r2SCAN+rVV10//rev-vdW-DF2 run on the reaction Ta(NH2)F4* → Ta(HF)(NH)F3* on N-terminated ε-TaN(10-11) (remark: the same calculation in rev-vdW-DF2 missed its lab check) finished: activation barrier from the adsorbed reactant = 1.66 eV
optB88-vdW//rev-vdW-DF2 run on *MoO2Br2 → *MoO2Br + *Br on Mo(110) predosed with bromine to 5.3 atoms nm⁻², surface cell area 1.12 nm² (remark: the same calculation in rev-vdW-DF2 missed its lab check on clean surfaces' barriers; the layer rearranges into a higher form than its reference, and a lower one may exist; the barrier may be too high, as the path starts above the reactants' lowest state) finished: activation barrier from the adsorbed reactant = 0.46 eV
r2SCAN+rVV10//rev-vdW-DF2 run on reaction Ir(Me-amd)* → Ir(CH3NC(CH2)NCH3)* + H* on Si-terminated IrSi(011) (axes b < a < c), Me-amd: N,N'-dimethylacetamidinate (remark: the same calculation in rev-vdW-DF2 missed its lab check) finished: activation barrier from the adsorbed reactant = 1.33 eV
optB88-vdW//rev-vdW-DF2 run on decomposition of adsorbed Al(CH3)3Br to adsorbed Al(CH3)2Br and adsorbed CH3 on Al/Sc-terminated Al3Sc(111) (remark: the same calculation in rev-vdW-DF2 missed its lab check; an adsorbate has partly split; an earlier saddle may be higher) finished: activation barrier from the adsorbed reactant = 0.32 eV
RPBE//rev-vdW-DF2 run on the reaction cyclo[C(CHC)CH(O)CHCCCH]* → cyclo[C(CH)CH(O)CHCCCH]* + C* on Ru(10-11) finished: activation barrier from the adsorbed reactant = 1.23 eV
r2SCAN+rVV10//rev-vdW-DF2 run on elementary step SiF3CH3* + * → SiF2CH3* + F* on tetragonal MoSi2(112) with Si termination (remark: the same calculation in rev-vdW-DF2 missed its lab check) finished: activation barrier from the adsorbed reactant = 0.98 eV, energy of the transition state relative to the gas-phase reactant = 0.64 eV
r2SCAN+rVV10//rev-vdW-DF2 run on the reaction SiCl3* → SiCl2* + Cl* on W(110) (remark: the same calculation in rev-vdW-DF2 missed its lab check) finished: activation barrier from the adsorbed reactant = 0.06 eV
rev-vdW-DF2 run on decomposition of adsorbed Al(CH2CHCH2)Cl2 to adsorbed AlCl2 and adsorbed CH2CHCH2 on Al/Rh-terminated RhAl(110) (remark: this method missed its lab check) finished: activation barrier from the adsorbed reactant = 0.29 eV, energy of the transition state relative to the gas-phase reactant = -2.27 eV